## NiSi2 contact to InAlP2(110)
DFT (r2SCAN) results
areal energy density of the interface: 0.812 J m-2

## GaN channel with an a-Al0.9P0.1O1.6 dielectric
DFT (r2SCAN) results
remark: a learned potential made the glass
ρ (insulator): 2.54 g/cm^3
ion-clamped dielectric constant of the insulator: 2.39

## monolayer GaS stacked on monolayer BiOBr
r2SCAN+rVV10 results
interlayer binding energy: 11.9 meV Å⁻²
vertical distance between the layers: 3.41 Å
interlayer dipole step: 0.0163 eV

## KNbO3/PbTiO3 on SrTiO3(001)
a dielectric-dependent hybrid with spin–orbit coupling results
valence band offset ΔEv (positive if lower in the second layer): -1.11 eV
computed band gap Eg of the first layer: 2.98 eV
computed band gap Eg of the second layer: 2.41 eV

## MgHgSn2P4 (space group I-4, tetragonal)
DFT (r2SCAN) results
incompressibility: 64 GPa

## Pnma TiSi(110) on P-4m2 InGaAs2(100) [zincblende (110)]
r2SCAN+rVV10 with HSE06 band edges results
remark: this method failed a lab check: a barrier's change between two metals on one substrate
Schottky barrier to the conduction band: 0.0844 eV
Schottky barrier to the valence band: 0.475 eV

## film of CdS(10-10) (P63mc) on Ba2SnO4(001) (I4/mmm)
r2SCAN+rVV10 with HSE06 band edges results
valence band offset ΔEv (positive if lower in the substrate): 0.743 eV
conduction band offset ΔEc (positive if lower in the substrate): -1.49 eV

## ZrNbGa6 (space group P4/mmm)
DFT (r2SCAN) results
density: 7.63 g/cm^3
energy above the convex hull of competing phases: 4 meV/atom
cohesive energy: 4.07 eV atom⁻¹
electronic density of states at the Fermi level N(EF): 0.17 per eV per atom

## HfS2(0001) (P-3m1) with an AgInO2(11-20) (R-3m) overlayer
r2SCAN+rVV10 results
interfacial work of separation: 0.442 J m-2
minimum atom–atom distance between film and substrate: 2.82 Å
dipole potential step across the interface: -0.186 eV

## Rb2PbCl6(110) (Fm-3m) with a CuSe2(010) (Pnnm) overlayer
r2SCAN+rVV10 results
remark: this method failed a lab check: work of separation
interfacial work of separation: 0.301 J m-2

## SnO2(100) (P42/mnm) with a GaAs(110) (F-43m) overlayer
r2SCAN+rVV10 results
interfacial work of separation: 0.861 J m-2
minimum atom–atom distance between film and substrate: 1.87 Å
dipole potential step across the interface: -0.912 eV

## Fm-3m Ni(100) on Pca21 HfO2(100)
r2SCAN+rVV10 results
minimum atom–atom distance between film and substrate: 1.97 Å
dipole potential step across the interface: 0.499 eV

## VB2(10-12) (P6/mmm)/Te(10-10) (P3121)
r2SCAN+rVV10 with HSE06 band edges results
remark: this method failed a lab check: a barrier's change between two metals on one substrate
Schottky barrier to the conduction band: 0.209 eV
Schottky barrier to the valence band: 0.203 eV

## film of ZrSe3(001) (P21/m) on CuGaS2(110) (I-42d)
r2SCAN+rVV10 with HSE06 band edges results
valence band offset ΔEv (positive if lower in the substrate): 0.0511 eV
conduction band offset ΔEc (positive if lower in the substrate): -1.19 eV

## NiSi(011) (Pnma) with a DyH2(111) (Fm-3m) overlayer
r2SCAN+rVV10 results
interfacial work of separation: 2.27 J m-2
minimum atom–atom distance between film and substrate: 1.69 Å
ΔΦ (film relative to the substrate): -1.91 eV

## TiNi4P2 (space group P42/mnm, tetragonal)
DFT (r2SCAN) results
remark: the crystal is unstable
energy released on reaction with solid magnesium: 1.22 eV per Mg atom